Calculated properties

formula  symmetry  case  functional  result
Cs2Rb2Cr2O5  C2/c  -  r2SCAN  maximum local spin moment 2.630 μ_B
MnCoW2O8  P2  -0.75% axial strain in the [001] direction  PBEsol  maximum local spin moment 4.109 μ_B; strain energy per atom 0.446 meV atom⁻¹; uniaxial stress (+ tensile, − compressive) -1.554 GPa
HfMo2TiO8  P2/m  -  HSE06  maximum local spin moment 1.070 μ_B
HfVTi2O8  Cmm2  -  PBE  maximum local spin moment 0.718 μ_B